First-principles data

Q: What does TASK on r2SCAN geometries give for Ge-doped 3C-SiC (F-43m) with 3.7% of the C sites substituted (1.8×10²¹ cm⁻³) (periodic neutral impurities, r2SCAN lattice of the undoped host, spin-orbit coupling neglected) (remark: not checked against measurements; the valence band edge is ill-defined)?
A: The computed mean energy of the Ge p level in the gap (above the valence band edge) is 0.36 eV, the computed bottom of the Ge p level in the gap (above the valence band edge) is -0.46 eV, the computed top of the Ge p level in the gap (above the valence band edge) is 0.85 eV, the Ge p gap-state occupancy is 100 % and the share on Ge of the Ge p level in the gap is 28 %.

Task: estimate the DFT (r2SCAN) result for Ge-doped 4H-SiC (P6₃mc, 1.3×10²¹ cm⁻³, 2.78% of C sites substituted) (periodically repeated neutral dopants, k site coordinated by 4 Si, r2SCAN lattice constants of the pristine host, site symmetry 3m, no SOC) (remark: not checked against measurements; another form is close in energy, and other methods may prefer it; the valence band edge is ill-defined).
Answer: computed mean energy of the Ge p level in the gap (above the valence band edge) 0.20 eV, computed bottom of the Ge p level in the gap (above the valence band edge) -0.44 eV, computed top of the Ge p level in the gap (above the valence band edge) 0.68 eV, Ge p gap-state occupancy 100 % and share on Ge of the Ge p level in the gap 27 %